Computed values

With ωB97M-V//r²SCAN+rVV10, we obtain for clean GaAs(110) with adsorbed H2 (coverage 0.74 per nm², intact) (remark: the same calculation in r2SCAN+rVV10 missed its lab check) an energy of adsorption, negative when adsorption is favorable of -0.12 eV.
Calculations on an O atom (bonded to 1 In and 3 Zn; 3.13 Å from the defect) at interstitial H (charge +1; as a hydroxyl; nearest metals Zn at 2.4 Å, Zn at 2.4 Å, Zn at 2.5 Å, Zn at 2.5 Å and In at 3.0 Å) in non-crystalline In-Zn oxide of metal composition In:Zn = 1:3 with HSE06 on r²SCAN geometries (remark: such values missed their lab check; a learned potential made the glass; includes a lasting rearrangement of the glass) yield a C_Q (e²qQ/h) of ¹⁷O of -1.46 MHz.